Simulation summary

At the DFT-HSE06 level, the nitrogen-iron pair (N_{O}–Fe_{Ga}) in beta-Ga2O3 (charge +1, spin 5/2, on the Ga site with 6 O at a mean 2.00 Å and the O site with 3 Ga at a mean 1.87 Å, about Cs symmetry, nucleus: O with 3 Ga at 1.87 to 2.09 Å and 1 Fe at 2.01 Å, 2.01 Å from the atom with the most spin) shows a Fermi contact hyperfine coupling a_iso of ¹⁷O of -10.7 MHz, an axial component of the ¹⁷O hyperfine tensor, (A∥ − A_iso)/2 of -3.21 MHz, an e²qQ/h for ¹⁷O of -2.59 MHz, an EFG asymmetry parameter η of 0.19, a Voronoi atomic spin population ρ of 0.104 electrons and a s-orbital spin population in the atom's PAW sphere of 0.007 electrons.